DFT results

Crystal	Symmetry	System	Theory	Remark	Result
GeS	-	N at the S position (N$_{S}$) in a sheet, 11.1% N-doped	rMS-RPBEl	doubtful: a missing or small moment may come from starting with too little spin, or none	work function φ 5.82 eV
Nb$_2$AuC	R3m, #160	(11$\bar{2}$0) face, 7.8 Å thick layer	DFT-HSE06	-	work function φ 3.66 eV
TaMoN	P4/nmm, #129	(110) face, 10.8 Å thick layer	r²SCAN+SOC	-	D(E) averaged from about 0.2 eV below to about 0.2 eV above E$_F$ 0.351 states/eV per atom
Ge$_9$C	Imm2, #44	(100) face, 7.7 Å thick layer	WC	-	EA 4.48 eV
RhPd$_3$Ge$_4$	Pm, #6	-	DFT-PBEsol	-	D(E) averaged from about 0.4 eV below to about 0.4 eV above E$_F$ 0.283 states/eV per atom
ZrTi$_5$C$_6$	P$\bar{3}$m1, #164	N at the C position (N$_{C}$) (site 1 of 3), on 1 of 24 sublattice sites	DFT-r2SCAN	-	cell length a 3.110 angstrom; length of lattice vector c 15.18 angstrom; mean distance between the dopant and its 6 nearest neighbours 2.234 angstrom; relative variation of the volume per atom -0.304 %
Na$_5$RuO$_4$	C2/m, #12	-	DFT-HSE06	-	largest local magnetic moment (spin contribution) 2.331 μ_B
o-LuFeO$_3$	-	(100) face, 5.5 Å thick layer	DFT-HSE06	-	total magnetic moment per atom 1.00 μ_B/atom
CaNiGa$_6$	P4/mmm, #123	Al at the Ga position (Al$_{Ga}$) (9-fold site), on 1 of 24 sublattice sites	DFT-HSE06	-	D(E) averaged from about 0.4 eV below to about 0.4 eV above E$_F$ 0.232 states/eV per atom
Sc$_2$InN	P6$_3$/mmc, #194	(10$\bar{1}$0) face, 14.0 Å thick layer	DFT-r2SCAN	-	surface energy per unit area 1.76 J/m2
Sb$_2$SeTe$_2$	C2/m, #12	two-dimensional structure, 1-layer-thick film	r²SCAN+D3(BJ)	-	ionization potential 5.20 eV
CaGeSeO$_6$	P312, #149	(11$\bar{2}$0) face, 4.9 Å thick layer	HISS+SOC	-	EA 2.78 eV